Simulation summary

1. Mg4MnCd3S4Te4 (Cm): TPSSh net magnetic moment μ 0.31 Bohr magnetons per atom
2. Cu2MgGeS2Se2 (No. 5): TASK conduction-band effective mass 0.28 m₀
3. Cs2NaMnH6 (P-3m1): MACE-MPA-0 (machine-learned potential) polycrystalline shear modulus in the Voigt-Reuss-Hill approximation 9.31 GPa, polycrystalline Young's modulus (Hill) 24.48 GPa, C11 39.57 GPa, C12 16.62 GPa, C13 6.59 GPa, C33 59.86 GPa
4. ordered Ga0.5In0.5P0.75As0.25 (No. 9): PET-OMAD-S (machine-learned potential) ΔE relative to the Cmm2 configuration 5.972 meV/atom
5. C7H5BrO2 (No. 4): rVV10 E_f -0.30 eV/atom
6. Ta5VSi4 (P4/m): DFT (r2SCAN) calculated bandgap 0.00 eV
7. Ti2V3N5 (P-6m2): SevenNet-l3i5 (machine-learned potential) bulk modulus 272 GPa
8. strontium nitride fluoride (No. 227): OFR2 (remark: doubtful) harmonic mean of the directional hole effective masses 4.924 m₀